First-principles data

La4O4TeSe in P4/nmm, #129, temperature: 300
functional: Boltzmann equation in PET-MAD, on a structure that the potential relaxed and DFT didn't
mean lattice thermal conductivity at 300 K by the Boltzmann equation in a learned potential: 7.65 W/(m K)
mean lattice thermal conductivity with one isotope of each element at 300 K by the Boltzmann equation in a learned potential: 7.82 W/(m K)
mean width of the phonons, as a share of their frequency, at 300 K by the Boltzmann equation in a learned potential: 1.5 %
share of the lattice thermal conductivity that is tunnelling between modes at 300 K by the Boltzmann equation in a learned potential: 3 %
share of the heat-carrying phonons' scattering that is by four-phonon collisions at 300 K by the Boltzmann equation in a learned potential: 11 %
free path beyond which half of the heat is carried at 300 K by the Boltzmann equation in a learned potential: 23.6 nm

MnNi2LiO4 in Cmmm, #65
functional: r2SCAN+U
energy of formation: -1.68 eV/atom

GaBaSbO in Pmn2_1, #31
functional: HSE06
calculated least direct gap: 1.57 eV
calculated band gap with spin-orbit coupling: 1.38 eV

AuI in P4_2/ncm, #138
functional: r2SCAN+rVV10
field gradient Vzz at I: -57.09 10²¹ V/m²
asymmetry η of the gradient at I: 0.74
frequency of ¹²⁷I's highest NQR line: 262.5 MHz

YLa in R-3m, #166
functional: PBEsol
energy of formation: 0.02 eV/atom

TiHf2CaN4 in R-3m, #166
functional: r²SCAN
net moment: 0.00 μB/atom

Ti2HoNaO6 in Pm, #6
functional: r²SCAN
electronic permittivity: 5.47
lowest optical vibration at Γ: 103 cm⁻¹
highest vibration at Γ, with the longitudinal shift: 816 cm⁻¹
mean frequency of the polar vibrations: 142 cm⁻¹

SnGa4S4 in I-4, #82
functional: r2SCAN+rVV10
volume: 23.4 Å³/atom

Rb2KSiS3Cl in Cm
functional: LDA
energy of formation: -1.32 eV/atom

BiRuZr6Se in P-6, #174
functional: r²SCAN
net moment: 0.00 μB/atom

BaSe2 in C2/c, #15
functional: HSE06
calculated band gap: 1.64 eV

CuKH2 in R-3m, #166
functional: HSE06
calculated band gap: 3.33 eV